Calculated properties

We ran r²SCAN on the (110) surface of Mg5LaAg4 [P4/mmm] (9.3 Å film) and found that its electron work function is 3.71 eV.
When a neutral missing calcium atom (VCa) in CaMgSn6 [P4/mmm, No. 123] (32 atoms per supercell) is calculated with HSE, the density of states within about 0.4 eV of the Fermi energy is 0.400 states/eV per atom.